Q: What does SevenNet-0 (machine-learned potential) give for InGa3Al4N8 (space group P3m1)?
A: The V/N is 12 Å³ per atom.

Q: What does r2SCAN+SOC give for ScTiPbN (space group P-3m1) (P-3m1 order with 17% unlike pairs)?
A: The theoretical band gap Eg is 0.0 eV.

Q: What does r2SCAN+rVV10+SOC give for LuCdSn2 (space group P4/nmm)?
A: The density of states within about 0.2 eV of the Fermi energy is 0.410 states/eV per atom.

Task: estimate the PBEsol result for YCoGe (space group P63/mmc) (on the lattice of UCoGe).
Answer: average distance from each atom to its closest neighbor 2.631 Å and average Y-site bond length (14 nearest neighbors) 2.892 Å